Crystal	Space group	System	Functional	Result
BaCaHfTiO6	F-43m	-	DFT-HSE06	calculated band gap 3.99 eV
HFeO2	Cmcm	starting from the C2/m structure	DFT-PBEsol	magnetic moment 0.93 μB per atom